DFT results

formula, space group, theory, ΔHf [eV/atom]
Na2AgZrO4, "C2/m, No. 12", r2SCAN meta-GGA, -2.07